crystal  space group  case  theory  E(compound) − E(competing-phase mixture) in PBEsol [meV atom⁻¹]
TcAs  Pnma  compare: mixture  PBEsol against the same mixture  5
TaNb₂O₃  P4/mmm  compare: mixture  PBEsol against the same mixture  -7